Crystal & Space group & Case & Method & Remark & net magnetic moment μ [μB per atom] & measured \\
\hline
MnS & Fm-3m & - & PBE+D2 & not the ground state & 2.16 & - \\
calcite-type iron carbonate & - & FM ordering & r²SCAN & - & 0.80 & - \\
MgCuGe2O6 & R3, No. 146 & pressure: 6 GPa & GGA-PBEsol & - & 0.10 & - \\
C15 dysprosium dialuminide & - & - & GGA-PBE & not the ground state & 1.59 & saturation moment per atom = 3.21 μB (C15) \\